Calculated properties

According to EAM (force field), cubic AuAl3 in Pm-3m, #221 (remark: without LO-TO splitting) has a highest Γ-point phonon frequency of 263 cm^-1.
According to TPSS, La2Mn2O3Se2 in I4/mmm (no spin) has a density of electronic states g(E) within roughly 0.2 eV on either side of the Fermi level of 0.907 states/eV per atom.
At the optB88-vdW level, monoclinic AlIn3N4 in Cm, #8 shows a direction-averaged hole mass m_h (harmonic mean) of 0.161 m_0.
According to PBEsol, orthorhombic NbW2RuO8 in Cmmm, #65 (+4.5% uniaxial strain along [001], other dimensions held) has a calculated VBM–CBM gap of 0.00 eV.
At the r2SCAN level, hexagonal MoHfN2 in P-6m2, #187 (remark: doubtful) shows an enthalpy of formation of -1.10 eV per atom.
At the PBE level, a two-dimensional structure of Sb2Se2Te shows an average in-plane Young's modulus of the sheet of 58.37 N/m.
At the PBE level, cubic AlN in F-43m, #216 (-0.75% uniaxial strain along [111]) shows a lattice parameter along the a axis of 4.395 angstrom, a crystal density of 3.207 g/cm3, a mean distance to the closest neighbouring atom of 1.898 angstrom, a d_min(Al–first shell) of 1.898 angstrom, a longest Al–X distance (X = first-shell neighbor) of 1.905 angstrom and an average lateral strain of 0.111 %. Experimentally, unstrained AlN (point group 6mm, P63mc) has a density of 3.26 g/cm³. Experimentally, unstrained AlN (zincblende, F-43m) has a = 4.38 Å (metastable polytype).
At the revTPSS level, rutile SnO2 (-1.6% biaxial strain in the (001) plane) shows a direction-averaged hole mass m_h (harmonic mean) of 1.345 m_0, an energy difference ΔE with respect to the unstrained lattice of 6.189 meV/atom and a half-trace of the in-plane stress tensor (compression negative) of -4.855 GPa.
According to GFN1-xTB (tight binding), α-Si3N4 in P31c (+1% biaxial strain in the (11-20) plane) has an energy difference ΔE with respect to the unstrained lattice of 2.520 meV/atom and a half-trace of the in-plane stress tensor (compression negative) of 3.462 GPa.
According to optB88-vdW, tetragonal Sn2Rb2O5 in P4/mmm, #123 has a density of electronic states g(E) within roughly 0.2 eV on either side of the Fermi level of 0.152 states/eV per atom, a Hill shear modulus of 31.08 GPa, an E_Hill of 81.65 GPa, a second-order elastic constant C11 of 128.6 GPa, a second-order elastic constant C12 of 107.8 GPa and a second-order elastic constant C13 of 35.27 GPa.
At the PBE level, tetragonal AgCsO in I4/mmm, #139 (started as I4/m) shows an enthalpy of formation of -0.75 eV per atom.
According to r2SCAN, orthorhombic AlScTe2H2 in Pmm2, #25 has a density of electronic states g(E) within roughly 0.2 eV on either side of the Fermi level of 0.195 states/eV per atom.
At the PET-OMat-S+D3(BJ) (machine-learned potential) level, orthorhombic AlInSc6N8 in Pmmm, #47 shows a min. optical phonon freq. at Γ (imag. as negative) of 123.5 cm^-1.
According to PBE+D3(BJ), trigonal Zn3SSe2 in P3m1, #156 has a calculated VBM–CBM gap of 1.45 eV.
According to PBEsol, a two-dimensional structure of W2NbS3Se3 has a mean distance to the closest neighbouring atom of 2.449 angstrom, a vertical height h between the lowest and highest atoms of 3.207 angstrom, a lattice parameter along the a axis of 5.668 angstrom and a ⟨d_NN⟩ (Nb site, 6-fold coordination) of 2.508 angstrom.
At the PBEsol level, trigonal ZnCoTe2 in P-3m1, #164 (-0.75% uniaxial strain along [11-20]) shows a density of electronic states g(E) within roughly 0.2 eV on either side of the Fermi level of 0.694 states/eV per atom, a Fermi-surface average of v_F of 4.395 10⁵ m/s, an energy difference ΔE with respect to the unstrained lattice of 0.332 meV/atom and a uniaxial stress σ (positive in tension) of -0.536 GPa.